First-principles data

| compound | system | theory | remark | result |
|---|---|---|---|---|
| vapor-phase ligand metathesis of VCl4 with Al(CH3)3 giving V(CH3)Cl3 and Al(CH3)2Cl | - | ωB97X-D3(BJ) | - | transition-state entropy at 298 K and 1 bar (relative to the separated reactants, doublet path) -179.2 J/(mol K); zero-point contribution to the transition-state enthalpy (relative to the separated reactants, doublet path) 5.6 kJ/mol |
| the reaction CH3NCNCH3* → CH3NCNCH2* + H* on Si-terminated CoSi2(111) | - | optB88-vdW//rev-vdW-DF2 | not checked against measurements | ΔE_rxn (species adsorbed separately) 0.86 eV |
| bare Ru(0001) | MoCl5 adsorbed on a full inhibitor layer of ethanol (bound by EtOH → C2H5O* + ½ H2; 5.7 per nm²), 1.57 nm² cell, gas at 10 Pa | transition-state theory on r2SCAN+rVV10 | not checked against measurements; it binds more strongly between the inhibitors; the adsorbed precursor is ionized, so this holds only at about one per cell; with estimated vibrations | log10 of the equilibrium fractional coverage by the intact molecule at 400 °C, ignoring reactions -0.8 |
| wurtzite gallium(III) nitride | N vacancy defect neighboring a P-for-N substitution, charge +1, atom: Ga with 2 N at 1.95 to 1.96 Å and 1 P at 2.22 Å, 1.7 Å from the defect | r2SCAN ΔSCF | such values missed their lab check, which had only other elements | ΔEB(Ga 2p) relative to the perfect crystal 0.35 eV; Ga 2p initial-state CLS vs. defect-free bulk 0.92 eV; core-hole screening component of the gallium 2p XPS chemical shift vs. the defect-free crystal -0.57 eV |
| tetragonal zirconium oxide | Fe in an interstitial position | HSE06 | a lower state may be missing; less sure for a partly filled d or f shell; the host's gap may be too narrow; this method missed its lab check | transition level ε(0/+) measured from the VBM 5.25 eV; transition level ε(0/+) measured down from the CBM 0.49 eV |
| O-vacancy defect near the interface between Al2O3 and Al0.25Ga0.75N(0001) | 1.7 Å into amorphous Al2O3 from interface 2 (N face, (000-1), of Al0.25Ga0.75N), site bonded to 3 Al | r2SCAN | one site in one model; shallow levels aren't counted; the defect moves or rebonds away from this site; a lower structure may be missing | equilibrium charge state with EF = E_VBM of Al0.25Ga0.75N 2 e; stable defect charge state at EF = EC of Al0.25Ga0.75N 0.00 e |
| gaseous hydroxytrimethylsilane (SiMe3(OH)) | O atom (bonded to H and Si), gas phase, single molecule | r2SCAN on r2SCAN+rVV10 geometries | - | net Bader charge of the oxygen atom in the ground state -1.46 e; Bader charge on O in the core-hole state, including the charge of the hole -0.84 e |
| a-InGaZnO (In:Ga:Zn = 2:1:2) | In atom (bonded to 5 O at 2.10 to 2.32 Å), quenched structure 1, no defects | LAK on r2SCAN geometries | such values missed their lab check, which had only other elements; a learned potential made the glass | quadrupole coupling constant C_Q of ¹¹⁵In 192 MHz |